Compound; System; Functional; Remark; Result
Ge–O bond cleavage in Ge(GeH3)3–OH (germanium cluster model) by HF in aqueous solution; 3 further explicit waters, etchant at 1 mol/L, direct path with no adduct; PBE0-D3(BJ)/SMD//B3LYP-D4; this method missed its lab check; "maximum Gibbs energy rise from the reactants or any minimum to a later transition state at 25 °C 77.1 kJ/mol; log₁₀(k_TST/s⁻¹) per bond (25 °C, [etchant] = 1 M) -0.7"
Si–Si bond oxidation in Si(SiH3)2F-SiH3 (Si cluster model) by aqueous HO2⁻; 3 further explicit waters, etchant at 1 mol/L, multistep oxidation; DLPNO-CCSD(T)/CBS//B3LYP-D4 plus ωB97M-V/SMD solvation; "this method missed its lab check; rough, as its top isn't a saddle"; "Gibbs free energy barrier at 25 °C (largest rise from the reactants or any preceding minimum, including off-path minima) 30.5 kJ/mol; log₁₀(k_TST/s⁻¹) per bond (25 °C, [etchant] = 1 M) 7.5"
the aqueous cleavage of the Ge-H bond of GeH(SiH3)F-H (a cluster model of SiGe) by OH⁻; 3 further explicit waters, etchant at 1 mol/L, an alternative to the lowest path found, associative path; PBE0-D3(BJ)/SMD//B3LYP-D4; "this method missed its lab check; rough, as a constrained structure stands in for a saddle; ωB97M-V's barriers for Ge and SiGe are far above those from measured etch rates"; maximum Gibbs energy rise from the reactants or any minimum to a later transition state at 25 °C 91.5 kJ/mol
the aqueous oxidation of the Si-Si bond of SiH2(OH)-SiH2CH3 (a cluster model of carbon-doped silicon) by H2O2; 3 further explicit waters, etchant at 1 mol/L, multistep oxidation; r2SCAN-D4/SMD//B3LYP-D4; this method missed its lab check; "maximum Gibbs energy rise from the reactants or any minimum to a later transition state at 25 °C 67.9 kJ/mol; log₁₀(k_TST/s⁻¹) per bond (25 °C, [etchant] = 1 M) 0.9"
B–O bond rupture in the monoanion [B(OH)3-OH]⁻ on reaction with HF in aqueous medium; 3 further explicit waters, etchant at 1 mol/L, dissociative path; LC-ωPBE-D3(BJ)/SMD//B3LYP-D4; this method missed its lab check; "maximum Gibbs energy rise from the reactants or any minimum to a later transition state at 25 °C 29.1 kJ/mol; log₁₀(k_TST/s⁻¹) per bond (25 °C, [etchant] = 1 M) 7.7"
Si–Si cleavage step in silicon wet etching by aqueous HF2⁻ with NH4⁺ (cluster model SiH(SiH3)2-SiH3); 3 further explicit waters, etchant at 1 mol/L, its parts already together, associative path; ωB97M-V/SMD//B3LYP-D4; this method missed its lab check; "maximum Gibbs energy rise from the reactants or any minimum to a later transition state at 25 °C 122.9 kJ/mol; log10 of the pseudo-first-order Eyring rate constant per bond in s⁻¹ at 25 °C and 1 mol/L preassociated etchant -8.7"
Si-O bond breaking by HF(aq) plus H3O⁺(aq) in SiO2 modeled as a Si(OH)F2-OSi(OH)3 cluster; 3 further explicit waters, etchant at 1 mol/L, its parts already together, associative path; LC-ωPBE-D3(BJ)/SMD//B3LYP-D4; this method missed its lab check; "maximum Gibbs energy rise from the reactants or any minimum to a later transition state at 25 °C 46.9 kJ/mol; log10 of the pseudo-first-order Eyring rate constant per bond in s⁻¹ at 25 °C and 1 mol/L preassociated etchant 4.6"
Ge-Ge bond oxidation by HO2⁻ in water (Ge cluster model GeH2(OH)-GeH3); 3 further explicit waters, etchant at 1 mol/L, one-step oxidation; LC-ωPBE-D3(BJ)/SMD//B3LYP-D4; "this method missed its lab check; ωB97M-V's barriers for Ge and SiGe are far above those from measured etch rates"; "maximum Gibbs energy rise from the reactants or any minimum to a later transition state at 25 °C 112.2 kJ/mol; log₁₀(k_TST/s⁻¹) per bond (25 °C, [etchant] = 1 M) -6.9"
HF-mediated Y–O bond scission in the Y2O3 model cluster YF2(H2O)-OY(OH)2(H2O) in water; 3 further explicit waters, etchant at 1 mol/L, an alternative to the lowest path found, a path on which the metal first binds the new group; LC-ωPBE-D3(BJ)/SMD//B3LYP-D4; "this method missed its lab check; the metal has fewer neighbors than in many solids, so may react far more easily than its film; the metal may hold too few waters; ωB97M-V's barriers on metals are below measured ones; forms with a further bridge, which can be much lower, were left out"; maximum Gibbs energy rise from the reactants or any minimum to a later transition state at 25 °C 45.7 kJ/mol
the aqueous cleavage of the Si-N bond of SiH(OH)2-NHSiH3 (a cluster model of silicon nitride) by HF; 3 further explicit waters, etchant at 1 mol/L, an alternative to the lowest path found, associative path; ωB97M-V/C-PCM//B3LYP-D4; "this method missed its lab check; ωB97M-V's Si-N barriers are far below those from measured etch rates"; maximum Gibbs energy rise from the reactants or any minimum to a later transition state at 25 °C 64.4 kJ/mol
aqueous-phase H2O2 oxidation of the Si(OH)3-SiH3 cluster model of Si at its Si-Si bond; 4 further explicit waters, etchant at 1 mol/L, an alternative to the lowest path found, multistep oxidation; PBE0-D3(BJ)/SMD//B3LYP-D4; this method missed its lab check; maximum Gibbs energy rise from the reactants or any minimum to a later transition state at 25 °C 83.4 kJ/mol
the aqueous cleavage of the Si-Si bond of SiH(OSiH3)2-SiH3 (a cluster model of silicon's native oxide) by HF; 3 further explicit waters, etchant at 1 mol/L, associative path; ωB97M-V/SMD//B3LYP-D4; this method missed its lab check; "maximum Gibbs energy rise from the reactants or any minimum to a later transition state at 25 °C 89.1 kJ/mol; log₁₀(k_TST/s⁻¹) per bond (25 °C, [etchant] = 1 M) -2.8; log_10 of the per-bond second-order Eyring rate constant (M⁻¹ s⁻¹) at 25 °C in the dilute limit -2.8"